Computed values

Calculations on TiNAt in Pmmn (on the lattice of HfNAt) with r2SCAN+D3(BJ) yield an isotropic shear modulus μ (Hill approximation) of 19.42 GPa, a polycrystalline Young's modulus (Hill) of 44.06 GPa and a ν$_{H}$ of 0.135.
Calculations on half-Heusler zirconium nickel tin in F$\bar{4}$3m with DFT-r2SCAN yield an isotropic shear modulus μ (Hill approximation) of 80.69 GPa, a polycrystalline Young's modulus (Hill) of 201.0 GPa, an elastic stiffness c11 of 255.9 GPa, an elastic stiffness c12 of 69.71 GPa and an elastic stiffness c44 of 73.33 GPa. Experiment gives it a shear modulus of 85 GPa (half-Heusler, isotropic polycrystal, printed as c44, RUS) and a Young's modulus of 214 GPa (half-Heusler, polycrystal, RUS).
Calculations on FeY$_{6}$As$_{2}$ in P$\bar{6}$2m with DFT-PBEsol yield an isotropic shear modulus μ (Hill approximation) of 35.81 GPa, a polycrystalline Young's modulus (Hill) of 90.67 GPa, an elastic stiffness c11 of 107.3 GPa, an elastic stiffness c12 of 53.16 GPa, an elastic stiffness c13 of 41.42 GPa and an elastic stiffness c33 of 97.00 GPa.
Calculations on AlAuAg$_{2}$Sc$_{4}$ in R$\bar{3}$m with SevenNet-0 (machine-learned potential) yield an isotropic shear modulus μ (Hill approximation) of 12.21 GPa, a polycrystalline Young's modulus (Hill) of 34.84 GPa, an elastic stiffness c11 of 99.30 GPa, an elastic stiffness c12 of 69.44 GPa, an elastic stiffness c13 of 64.65 GPa and an elastic stiffness c33 of 118.3 GPa.
With PET-OMat-S (machine-learned potential), we obtain for Mo$_{4}$TaZr in Cmmm an isotropic shear modulus μ (Hill approximation) of 80.32 GPa, a polycrystalline Young's modulus (Hill) of 213.1 GPa, a ν$_{H}$ of 0.326, a polycrystalline longitudinal sound velocity of 5.404 km/s, a polycrystalline transverse sound velocity of 2.743 km/s and a θ$_{D}$ from elastic constants of 355.9 K.
Calculations on FePt2Co in Pmmm with PET-OMat-S (machine-learned potential) yield an isotropic shear modulus μ (Hill approximation) of 130.9 GPa, a polycrystalline Young's modulus (Hill) of 239.6 GPa, a ν$_{H}$ of -0.085, a polycrystalline longitudinal sound velocity of 3.896 km/s, a polycrystalline transverse sound velocity of 2.860 km/s and a θ$_{D}$ from elastic constants of 389.3 K.
Calculations on Ru$_{2}$Ni$_{3}$Co$_{5}$ in Amm2 with SevenNet-0 (machine-learned potential) yield an isotropic shear modulus μ (Hill approximation) of 59.24 GPa, a polycrystalline Young's modulus (Hill) of 161.1 GPa, a ν$_{H}$ of 0.359, a polycrystalline longitudinal sound velocity of 5.259 km/s, a polycrystalline transverse sound velocity of 2.464 km/s and a θ$_{D}$ from elastic constants of 366.4 K.
Calculations on Fe2Co3Ga in Cmmm with PET-OMat-S (machine-learned potential) yield an isotropic shear modulus μ (Hill approximation) of 83.31 GPa, a polycrystalline Young's modulus (Hill) of 215.9 GPa, a ν$_{H}$ of 0.296, a polycrystalline longitudinal sound velocity of 5.816 km/s, a polycrystalline transverse sound velocity of 3.132 km/s and a θ$_{D}$ from elastic constants of 458.9 K.
With SevenNet-l3i5 (machine-learned potential), we obtain for Cu$_{2}$BaGe in P6$_{3}$/mmc an isotropic shear modulus μ (Hill approximation) of 19.89 GPa, a polycrystalline Young's modulus (Hill) of 53.14 GPa, an elastic stiffness c11 of 116.3 GPa, an elastic stiffness c12 of 44.24 GPa, an elastic stiffness c13 of 32.14 GPa and an elastic stiffness c33 of 63.16 GPa.
Calculations on CdPd$_{2}$ in P6$_{3}$/mmc with PET-OMat-S (machine-learned potential) yield an isotropic shear modulus μ (Hill approximation) of 31.96 GPa, a polycrystalline Young's modulus (Hill) of 88.27 GPa, an elastic stiffness c11 of 188.1 GPa, an elastic stiffness c12 of 124.4 GPa, an elastic stiffness c13 of 57.57 GPa and an elastic stiffness c33 of 256.4 GPa.
Calculations on V4CrMo in Cmmm, No. 65 with PET-OMat-S (machine-learned potential) yield an isotropic shear modulus μ (Hill approximation) of 36.26 GPa, a polycrystalline Young's modulus (Hill) of 102.4 GPa, a ν$_{H}$ of 0.412, a polycrystalline longitudinal sound velocity of 5.793 km/s, a polycrystalline transverse sound velocity of 2.241 km/s and a θ$_{D}$ from elastic constants of 317.8 K.
With SevenNet-0 (machine-learned potential), we obtain for AlZn$_{2}$CuTe$_{4}$ in Ama2 an isotropic shear modulus μ (Hill approximation) of 16.27 GPa, a polycrystalline Young's modulus (Hill) of 43.76 GPa, a highest zone-center phonon frequency of the computed cell of 296.0 cm-1, a ΔE relative to the I$\bar{4}$2m configuration of 11.45 meV per atom, a ν$_{H}$ of 0.345 and a polycrystalline longitudinal sound velocity of 3.607 km/s.
Calculations on InCd$_{2}$NaS$_{4}$ in Cm with MACE-MPA-0 (machine-learned potential) yield an isotropic shear modulus μ (Hill approximation) of 12.19 GPa, a polycrystalline Young's modulus (Hill) of 33.27 GPa, a ν$_{H}$ of 0.365, a polycrystalline longitudinal sound velocity of 3.889 km/s, a polycrystalline transverse sound velocity of 1.794 km/s and a θ$_{D}$ from elastic constants of 200.8 K.
With PET-OMat-S (machine-learned potential), we obtain for Bi$_{2}$Ca$_{6}$O in Fm$\bar{3}$m an isotropic shear modulus μ (Hill approximation) of 18.75 GPa, a polycrystalline Young's modulus (Hill) of 46.77 GPa, an elastic stiffness c11 of 47.86 GPa, an elastic stiffness c12 of 22.31 GPa, an elastic stiffness c44 of 24.25 GPa and a ν$_{H}$ of 0.247.
Calculations on Pt$_{5}$HfY$_{4}$ in P4/mmm with MACE-MPA-0 (machine-learned potential) yield an isotropic shear modulus μ (Hill approximation) of 34.42 GPa, a polycrystalline Young's modulus (Hill) of 93.94 GPa, an elastic stiffness c11 of 159.6 GPa, an elastic stiffness c12 of 98.88 GPa, an elastic stiffness c13 of 90.59 GPa and an elastic stiffness c33 of 163.0 GPa.
Calculations on Fe$_{4}$TaHf in P$\bar{3}$m1 with MACE-MPA-0 (machine-learned potential) yield an isotropic shear modulus μ (Hill approximation) of 62.53 GPa, a polycrystalline Young's modulus (Hill) of 167.1 GPa, an elastic stiffness c11 of 253.8 GPa, an elastic stiffness c12 of 123.8 GPa, an elastic stiffness c13 of 123.0 GPa and an elastic stiffness c33 of 286.3 GPa.
Calculations on ordered Mg$_{0.5}$Cd$_{0.5}$Zn$_{2}$Rh$_{4}$Si in I4/mmm with SevenNet-l3i5 (machine-learned potential) yield an isotropic shear modulus μ (Hill approximation) of 54.31 GPa, a polycrystalline Young's modulus (Hill) of 147.2 GPa, an elastic stiffness c11 of 276.1 GPa, an elastic stiffness c12 of 135.7 GPa, an elastic stiffness c13 of 151.5 GPa and an elastic stiffness c33 of 163.6 GPa.
With DFT-r2SCAN, we obtain for Lu$_{2}$Ba$_{2}$O$_{5}$ in P4/mmm (at 20 GPa) an isotropic shear modulus μ (Hill approximation) of 53.46 GPa, a polycrystalline Young's modulus (Hill) of 145.6 GPa, an elastic stiffness c11 of 306.4 GPa, an elastic stiffness c12 of 220.2 GPa and an elastic stiffness c13 of 118.5 GPa.
Calculations on SnAuSr$_{2}$ in Amm2 (on the lattice of Sr2AuAl) with MACE-MPA-0 (machine-learned potential) yield an isotropic shear modulus μ (Hill approximation) of 14.01 GPa, a polycrystalline Young's modulus (Hill) of 37.60 GPa, a ν$_{H}$ of 0.342, a polycrystalline longitudinal sound velocity of 3.022 km/s, a polycrystalline transverse sound velocity of 1.480 km/s and a θ$_{D}$ from elastic constants of 156.1 K.
With DFT-HSE06, we obtain for MnGeF$_{6}$ in P$\bar{1}$ an isotropic shear modulus μ (Hill approximation) of 23.15 GPa, a polycrystalline Young's modulus (Hill) of 49.10 GPa, a highest zone-center phonon frequency of the computed cell of 659.2 cm-1, a largest on-site spin moment of 4.492 Bohr magnetons, a ν$_{H}$ of 0.061 and a polycrystalline longitudinal sound velocity of 3.701 km/s.
Calculations on ordered Rb$_{1.5}$K$_{0.5}$CdPb in Pm with DFT-r2SCAN yield an isotropic shear modulus μ (Hill approximation) of 6.81 GPa, a polycrystalline Young's modulus (Hill) of 17.41 GPa, a ν$_{H}$ of 0.278, a polycrystalline longitudinal sound velocity of 2.188 km/s and a polycrystalline transverse sound velocity of 1.214 km/s.
With PET-OMat-S (machine-learned potential), we obtain for NiAs-type CrS in P63/mmc (on the lattice of NbS) an isotropic shear modulus μ (Hill approximation) of 36.78 GPa, a polycrystalline Young's modulus (Hill) of 49.65 GPa, an elastic stiffness c11 of 71.49 GPa, an elastic stiffness c12 of -23.98 GPa, an elastic stiffness c13 of -26.30 GPa and an elastic stiffness c33 of 102.8 GPa.
With MACE-MPA-0 (machine-learned potential), we obtain for ordered KRbTe$_{0.5}$Se$_{0.5}$ in Imma an isotropic shear modulus μ (Hill approximation) of 7.34 GPa, a polycrystalline Young's modulus (Hill) of 18.54 GPa, a ν$_{H}$ of 0.262, a polycrystalline longitudinal sound velocity of 2.872 km/s, a polycrystalline transverse sound velocity of 1.631 km/s and a θ$_{D}$ from elastic constants of 151.0 K.
With PET-MAD-S 1.6 (machine-learned potential), we obtain for La4Pd3Rh in Cm (Cc order) an isotropic shear modulus μ (Hill approximation) of 13.95 GPa, a polycrystalline Young's modulus (Hill) of 38.74 GPa, a highest zone-center phonon frequency of the computed cell of 133.8 cm-1, a ΔE relative to the Cm configuration of -6.812 meV per atom, a ν$_{H}$ of 0.389 and a polycrystalline longitudinal sound velocity of 3.046 km/s.